CHCHN on the Al/Ni-terminated (110) surface of NiAl by rev-vdW-DF2 -> C–N bond length in the adsorbate 1.38 Å